Calculations on Ga2CuZr2Y (Cmcm) (spin-unpolarized) with r2SCAN yield a bulk modulus of 96 GPa.